With r2SCAN, from the optical spectrum, we obtain for tetragonal KCo2P2 (I4/mmm, no. 139) (wavelength: 633, thickness: 10) a conduction-electron plasma energy of 3.31 eV.
With r2SCAN+U, we obtain for orthorhombic Cs2CaCoO4 (Pmn2_1, no. 31) a largest local moment of 2.98 Bohr magnetons, a magnetization of 0.00 T and an E(lowest non-FM order) − E(FM) of -3 meV per magnetic atom.
Calculations on Ca2CoWO6 (P21/c) with r2SCAN+U yield a ΔHf of -2.6 eV atom⁻¹.
Calculations on rhombohedral Ba3LaAs3 (R3c, no. 161) with HSE06 yield a calculated E_gap of 1.4 eV.